First-principles data

Crystal; Space group; System; Method; Result
hexagonal Ca3Mg3In2Ga; P-62m, No. 189; (11-21)-oriented surface, top layer half a plane of Ga, then half a plane of Mg and 2 In and, on the other side, top layer half a plane of Mg, then half a plane of Ga and Ca; r2SCAN meta-GGA; "average surface formation energy 0.86 J/m2; directionally averaged mean tensile surface stress f 0.2 N/m"
monoclinic barium trimolybdate (BaMo3O10); P2_1/c, No. 14; O_i, under the most favorable growth conditions for the defect; r²SCAN with HSE06 band edges; "defect formation energy at the valence band maximum (q = +4) -2.13 eV; defect formation energy at the valence band maximum (q = +3) -1.91 eV; defect formation energy at the valence band maximum (q = +1) 0.68 eV; defect formation energy at the valence band maximum (q = 0) 2.28 eV; defect formation energy at the valence band maximum (q = -1) 5.74 eV; defect formation energy at the valence band maximum (q = -2) 8.01 eV"